DFT results

NiMgKO₆I (No. 149), +3.6% biaxial strain in (0001), no Poisson relaxation by r2SCAN => conduction-band effective mass 0.67 m_e
O3-NiO₂ by LDA => direction-averaged hole mass mh (harmonic mean) 3.685 m_e
Al₄PN₃ (No. 215) by PET-OMAD-S (machine-learned potential) => incompressibility 158 GPa
Ca2ScNbO6 (P4/mmm), at 1.5 GPa by PBEsol => ΔV/V0 -0.883 %
Ir2Pt2GeSi3 (Pm), +1% biaxial strain in the (001) plane by r2SCAN => maximum distance from Ir to its first-shell neighbors 3.069 Å, strain along the (001) plane normal -0.869 %
ordered Ta₀.₇₅Nb₀.₂₅C (No. 12) by WC => N(E) within ~0.2 eV of EF 0.342 states/eV per atom
Sr3ScCrO6 (R-3c) by PBE+U => net spin moment 0.00 μB per atom
In3GaSe4 (Pm) by r2SCAN+D3(BJ) => length of lattice vector a 6.856 Å, b 3.951 Å, unit-cell edge length c 8.635 Å, ρ 5.376 g/cm3, mean nearest-neighbour distance 2.570 Å, conventional unit cell angle β 105.4 °